Simulation summary

Ni2Si (Pnma), interstitial He, under 1 bar of He, if no compound forms by r2SCAN+rVV10 on rescaled r2SCAN geometries (remark: not checked against measurements) → base-10 logarithm of the solid solubility of helium at 100 °C in atoms per matrix atom -73.0, base-10 logarithm of the solid solubility of helium at 400 °C in atoms per matrix atom -43.5, base-10 logarithm of the solid solubility of helium at 800 °C in atoms per matrix atom -29.9
cubic palladium (Pd) (Fm3̄m, cubic), He at a vacancy trap site, exposed to He at a partial pressure of 1 bar, vacancy population equilibrated, in the absence of compound formation by RPBE on rescaled r2SCAN geometries (remark: not checked against measurements; run without spin, though r2SCAN would give the crystal moments) → base-10 logarithm of the solid solubility of helium at 100 °C in atoms per matrix atom -35.9, base-10 logarithm of the solid solubility of helium at 400 °C in atoms per matrix atom -22.5, base-10 logarithm of the solid solubility of helium at 800 °C in atoms per matrix atom -16.2
tetragonal elemental tantalum (Ta) (P4₂/mnm, tetragonal), He at a vacancy trap site, the lowest of the inequivalent Ta sites, vacancies in equilibrium, under 1 bar of He, if no compound forms by RPBE on rescaled r2SCAN geometries (remark: not checked against measurements) → base-10 logarithm of the solid solubility of helium at 100 °C in atoms per matrix atom -71.4, base-10 logarithm of the solid solubility of helium at 400 °C in atoms per matrix atom -42.4, base-10 logarithm of the solid solubility of helium at 800 °C in atoms per matrix atom -28.9